We ran r2SCAN+rVV10//rev-vdW-DF2 on OH adsorbed on Rh(111) precovered with 1.9 acac per nm² (1.57 nm² cell, acac: acetylacetonate) (remark: the same calculation in rev-vdW-DF2 missed its lab check on clean surfaces; the slab's lower magnetic state isn't used) and found that its ΔE$_{form}$ (ref. H$_{2}$O(g) and H$_{2}$(g)) is -0.29 eV. When an In atom (bonded to 6 O; 3.96 Å from the defect) at an O vacancy holding one H (charge +1; as H on metal; the missing O was bonded to 3 In and 1 Zn; nearest metals Zn at 1.8 Å, In at 2.2 Å, In at 2.3 Å, In at 2.5 Å and In at 3.6 Å) in amorphous In-Ga-Zn oxide (In:Ga:Zn = 5:1:3) is calculated with HSE06 on r2SCAN geometries (remark: such values missed their lab check, which had only other elements; a learned potential made the glass), the ¹¹⁵In C_Q is 195 MHz. We ran r2SCAN+rVV10 on Ta(NMe2)5 adsorbed on β-Si3N4(0001) with 6.0 OH and 6.0 NH per nm² (associative (non-dissociative) adsorption at 0.67 nm⁻²) (remark: not checked against measurements; the surface is metastable, as it has a lower form; at best metastable, as a reacted form is lower in r2SCAN+rVV10) and found that its adsorption energy, defined as E(adsorbate/surface) − E(surface) − E(free adsorbate) is -0.89 eV. When H$_{2}$SO$_{4}$-mediated water attack that cleaves the Si–O bond of Si(CH$_{3}$)(OH)$_{2}$-OSiH$_{3}$ (a molecular model of a low-κ organosilicate) in aqueous solution (reactants plus 3 explicit H2O, preformed etchant complex conc. 1 M, associative mechanism) is calculated with PBE0-D3(BJ)/SMD//B3LYP-D4 (remark: this method missed its lab check), the Gibbs free energy of association of the separated reactants into the reactant complex at 25 °C is 14.9 kJ/mol, the Gibbs free energy of the first transition state (Si-O bond formation) relative to the separated reactants at 25 °C is 74.4 kJ/mol, the ΔG for forming the first intermediate, an adduct, from the separate reactants at 25 °C is 68.3 kJ/mol, the TS2 free energy referenced to the free reactants (H-transfer step, T = 25 °C) is 70.3 kJ/mol, the relative free energy at 25 °C of the adduct formed as the second intermediate, with the sum of the isolated reactants set to zero is 71.6 kJ/mol and the G$_{rel}$ of the 3rd TS (Si–O bond scission with H transfer, T = 25 °C, zero at isolated reactants) is 81.4 kJ/mol. We ran HSE on interstitial Zr in monoclinic ZrO2 in P21/c (charge -1, spin 1/2, about C1 symmetry, nucleus: O with 4 Zr at 2.10 to 2.30 Å, 2.21 Å from the atom with the most spin) and found that its atomic p spin population ρ$_{p}$ (PAW sphere) is 0.013 electrons. When the etch step *MoOCl3 + *Cl → MoOCl4(g) (the Mo is an adatom, and takes Cl from the terrace) on Mo(110) bearing 0.9 terrace Cl per nm² (1.12 nm^2 surface supercell) is calculated with RPBE//r2SCAN+rVV10 (remark: not checked against measurements), the energy change of reaction through to fully separated products is 4.68 eV, the reaction energy with the product kept adsorbed in its lowest-energy geometry found is 0.81 eV and the E$_{des}$ (from the most stable adsorbed form found) is 3.87 eV. We ran ωB97M-V//r2SCAN+rVV10 on the reaction O-H* + Hf(OtBu)4 → O-Hf(OtBu)3* + tBuOH (Hf(OtBu)4 = tetrakis(tert-butoxo)hafnium) at a full inhibitor layer of (dimethylamino)trimethylsilane (bound by SiMe3(NMe2) + H* → SiC3H9* + C2H7N; 2.8 per nm²) on amorphous SiO$_{2}$ surface with an OH density of 4.1 nm⁻² (simulation cell cross-section 1.45 nm²) (remark: not checked against measurements; one patch of a glass that a learned potential made; the slab has a lower form) and found that its reaction energy between isolated reactants and isolated products is 0.63 eV. When BuOH adsorbed on bare α-MoO3(010) (associative (non-dissociative) adsorption at 0.77 nm⁻²) is calculated with ωB97M-V//r2SCAN+rVV10, the adsorption energy, defined as E(adsorbate/surface) − E(surface) − E(free adsorbate) is -0.52 eV. When antipolar ZrO$_{2}$ (orthorhombic, Pbca, No. 61) with cation-site occupancies of 12.5% Gd and 6.25% Si and a compensating O-site vacancy fraction of 3.12% (zero pressure, one Zr$_{26}$Gd$_{4}$Si$_{2}$O$_{62}$ SQS) is calculated with r2SCAN+rVV10 (remark: not checked against measurements), the shortest axis of the pseudocubic unit cell is 5.079 Å, the pseudocubic lattice parameter b$_{pc}$, with a$_{pc}$ ≤ b$_{pc}$ ≤ c$_{pc}$ is 5.132 Å and the length of the longest pseudocubic cell edge is 5.264 Å. When the first transition state in the aqueous cleavage of the Si-N bond of Si(NH2)2(OH)-NHSiH3 (a cluster model of silicon nitride) by H2SO4 (3 further explicit waters, etchant at 1 mol/L, its parts already together, associative path; at this point: Si-O forms and H transfer) is calculated with B3LYP-D4/C-PCM, the length of the Si–N bond to the leaving group is 1.691 Å, the imaginary-mode frequency ν$_{i}$ (magnitude) is 98 cm^-1, the Si-O distance (forming bond) is 2.629 Å and the angle between the forming bond and the leaving-group bond is 79 °. We ran ωB97M-V/SMD//B3LYP-D4 on the aqueous cleavage of the Si-H bond of Si(OSiH3)3-H (a cluster model of silicon's native oxide) by HF with HCl (3 more explicit waters, c(etchant) = 1 mol/L, etchant preassembled, direct reaction with no adduct, alternative to the lowest route found) (remark: this method missed its lab check) and found that its ΔG‡(25 °C, largest rise from reactants or any earlier minimum) is 103.1 kJ/mol. When CaTiO$_{3}$ perovskite with 2 H_i and 1 V_Ca per 8 f.u. (most favorable arrangement found, cell and ions relaxed, space group P1, referred to pseudo-cubic axes a ≤ b ≤ c) is calculated with r2SCAN+rVV10 (remark: not checked against measurements; the cell is polar, so this may be a frozen ferroelectric's response; includes local shifts around the defects), the ionic polarisation using formal charges is 16.9 μC cm⁻². We ran rev-vdW-DF2 on solid Sb4O6 (SMILES [O]1[Sb]2[O][Sb]3[O][Sb]1[O][Sb]([O]2)[O]3) (molecular crystal, space group Fd-3m, 2 formula units per primitive cell) (remark: this method missed its lab check on differences between like compounds) and found that its Δ_subE_ZPE is -0.5 kJ/mol. When *SiH$_{4}$ + *Cl → *SiH$_{3}$ + *HCl on the mixed Ni/Si-terminated NiSi(111) surface is calculated with rev-vdW-DF2 (remark: not checked against measurements), the reaction energy with each species adsorbed separately is 0.68 eV. When one vanadium atom on free-standing monolayer 1H-WSe$_{2}$ with one tungsten vacancy (adsorption site on approach from below) is calculated with r2SCAN+rVV10 (remark: this method missed its lab check), the out-of-plane position relative to the sheet center plane is -2.41 Å. When P21/c Hf$_{0.5}$Zr$_{0.5}$O$_{2}$ with 6.25% of the cations replaced by Eu, charge-balanced by O vacancies at 1.56% site concentration (zero pressure, one Hf$_{15}$Zr$_{15}$Eu$_{2}$O$_{63}$ SQS) is calculated with r2SCAN+rVV10 (remark: not checked against measurements), the VRH bulk modulus is 174 GPa and the shear modulus G (VRH) is 92 GPa. When P21/c ZrO$_{2}$ with 18.8% of the cations replaced by Dy, charge-balanced by O vacancies at 4.69% site concentration (zero pressure, one Zr$_{26}$Dy$_{6}$O$_{61}$ SQS) is calculated with r2SCAN+rVV10, the ECN(Dy) is 6.6, the mean bond distance of Dy to its bonded neighbours is 2.291 Å, the ECN(Zr) is 6.4, the mean bond distance of Zr to its bonded neighbours is 2.132 Å, the ECN(O) is 3.3 and the mean bond distance of O to its bonded neighbours is 2.153 Å. When Ru in P63/mmc (in biaxial tension in (0001), equal strains in the plane, free along its normal) is calculated with GGA-PBEsol, the mean in-plane Cauchy stress at a biaxial strain of 12% is 38.3 GPa, the mean in-plane Cauchy stress at a biaxial strain of 13% is 38.4 GPa, the mean in-plane Cauchy stress at a biaxial strain of 14% is 38.3 GPa, the mean in-plane Cauchy stress at a biaxial strain of 15% is 37.6 GPa and the mean in-plane Cauchy stress at a biaxial strain of 16% is 35.9 GPa. We ran HSE06 (partly with r2SCAN force constants) + T-matrix and Boltzmann transport on the S$_\text{O}$ defect in bromellite (beryllium monoxide) (charge state 0, defect concentration 1×10²⁰ cm⁻³, T = 300 K, within the RTA) (remark: the same calculation in r2SCAN missed its lab check) and found that its frequency below which phonons carry 50% of the heat is 8.6 THz and its phonon mean-free-path threshold below which 50% of heat conduction occurs is 63 nm. We ran PBEsol on r2SCAN+rVV10 geometries on the (10$\bar{1}$0)-oriented 180° domain wall in Al$_{0.833}$Mg$_{0.083}$Si$_{0.083}$N with the wurtzite structure (zigzag IDB* wall, 1 random configuration, cell size 216 sites) (remark: not checked against measurements) and found that its E$_{DW}$ is 258 mJ/m² and its average barrier to domain-wall displacement by one step with the wall constrained to stay planar is 485 mJ/m². When the gas-phase dissociative ionization e⁻ + Mo(O)MeCl → MoMeCl⁺ + O + 2 e⁻ is calculated with CCSD(T)//ωB97X-D3(BJ) (remark: not checked against measurements; some of this molecule's thresholds have a large triples correction), the minimum energy thermochemically required for the reaction at 0 K is 14.91 eV. We ran ωB97X-D3(BJ) on gaseous WCl3(OH)⁺ (doublet, cation of: trichloro(hydroxo)tungsten) and found that its centre-to-ligand W–Cl distance is 2.187 Å, its W–O distance is 1.804 Å, its smallest angle between two W–Cl bonds at the same W atom is 105 °, its max. bond angle Cl-W-Cl is 114 °, its min ∠Cl-W-O is 105 ° and its maximum Cl-W-O angle is 124 °. When the H⁻ + GaF$_{2}$⁺ ion-pair channel of gas-phase GaHF$_{2}$ under electron impact is calculated with PBE0-D3(BJ)//ωB97X-D3(BJ) (remark: not checked against measurements), the minimum energy thermochemically required for the reaction at 0 K is 11.97 eV. When a neutral N atom interacting with a neutral Tc atom in vacuum (lowest-energy electronic solution found, vs. two non-interacting atoms) is calculated with scalar-relativistic PBE0 (remark: not checked against measurements), the interaction energy at a separation of 0.15 Å is 9892.7 eV, the interaction energy at a separation of 0.2 Å is 5827.4 eV, the interaction energy at a separation of 0.25 Å is 3680.2 eV, the interaction energy at a separation of 0.3 Å is 2409.5 eV, the interaction energy at a separation of 0.35 Å is 1634.4 eV and the interaction energy at a separation of 0.4 Å is 1148.0 eV. We ran PBEsol + Boltzmann transport with a constant mean free path on cubic Laves phase SrAl$_{2}$ (r2SCAN-relaxed structure) (remark: the same calculation in r2SCAN missed its lab check) and found that its ordinary low-field Hall coefficient R$_{H}$ at 295 K (negative for electrons) is 3.98 ×10⁻¹⁰ m³/C. We ran rev-vdW-DF2 on an adsorption layer of SiH on the (021) facet of TiSi$_{2}$ (C49 phase, silicon termination, cell edges a < c < b) (cell cross-section 1.36 nm^2) and found that its work function Φ at 0.7 nm⁻² is 4.81 eV, its q$_{Bader}$ per adsorbate (average, 0.7 nm⁻²) is -0.18 e, its work function Φ at 2.2 nm⁻² is 4.63 eV, its q$_{Bader}$ per adsorbate (average, 2.2 nm⁻²) is -0.19 e, its work function Φ at 3.7 nm⁻² is 4.48 eV and its q$_{Bader}$ per adsorbate (average, 3.7 nm⁻²) is -0.19 e. We ran CCSD(T)//ωB97X-D3(BJ) on the gas-phase dissociative electron attachment e⁻ + IrBr(CO) → Ir(CO) + Br⁻ (remark: not checked against measurements) and found that its minimum energy thermochemically required for the reaction at 0 K is -0.50 eV. When the Er$_\text{Ga}$ defect in zinc-blende gallium(III) antimonide (atoms exchanged with reservoirs of the pure elements) is calculated with HSE (remark: an unsure finite-size correction; the guest's 4f shell is frozen; not checked against measurements), the midgap formation energy is 0.18 eV, the q minimizing the formation energy E$_{f}$(q) at E$_{F}$ = E$_{g}$/2 above the VBM is 0.00 e and the defect formation energy ΔH$_{D}$,q (q = 0, E$_{F}$ = E$_{V}$) is 0.18 eV. We ran GGA-PBEsol on titanium at the coincidence-lattice interface of copper (111) with the tantalum-terminated (0001) face of WC-type TaN (solute coverage 1 atom per 0.66 nm², 4:3 coincidence cell, 30° rotation, TaN strained -0.6% and -0.6%) (remark: not checked against measurements; an idealized interface, with no sites tried inside the TaN) and found that its minimum segregation energy over all sites, relative to a substitutional site in bulk Cu (negative if bound) is -0.25 eV. We ran r2SCAN+rVV10 with PBEsol's Born charges and ε∞ on a (001) superlattice composed of the perovskites SrTiO$_{3}$ and LaAlO$_{3}$ (2 and 2 cation planes in turn, stress-free, space group P4bm, pseudocubic axes a ≤ b, single domain at 0 K and fixed strain) (remark: this method missed its lab check; omits the quantum motion that keeps real SrTiO3 non-polar) and found that its dielectric constant κ normal to the layers, averaged over the field range ±1 MV/cm is 30.4, its polarization induced by 1 MV/cm (normal to the layers, in the stiffer sense) is 2.58 μC/cm², its energy density stored at 1 MV/cm (normal to the layers, in the stiffer sense) is 1.28 J/cm³, its polarization induced by 1 MV/cm (normal to the layers, in the softer sense) is 2.63 μC/cm² and its energy density stored at 1 MV/cm (normal to the layers, in the softer sense) is 1.33 J/cm³. When the aqueous cleavage of the Ge-O bond of GeH(GeH3)2-OH (a cluster model of germanium) by F⁻ (plus 3 explicit H2O, etchant conc. 1 M, proceeding associatively) is calculated with PBE0-D3(BJ)/SMD//B3LYP-D4 (remark: this method missed its lab check; the change with temperature is unreliable; rough, as its top isn't a saddle), the log10 of the per-bond transition state theory rate in s⁻¹ at 80 °C in 1 M etchant is -1.4. When a Zn atom (bonded to 3 O and 1 H; to 4 O without the defect; 1.84 Å from the defect) (the lower in coupling of 2 such) at an O vacancy holding one H (charge +1; as H on metal; the missing O was bonded to 1 Ga and 3 Zn; nearest metals Zn at 1.7 Å, Zn at 1.9 Å, Zn at 2.2 Å, Ga at 2.9 Å and Zn at 2.9 Å) in amorphous multicomponent oxide with In, Ga and Zn cations in a mole ratio of 1:3:6 is calculated with HSE06 on r2SCAN geometries (remark: such values missed their lab check; a learned potential made the glass), the C_Q(⁶⁷Zn) is -21.8 MHz.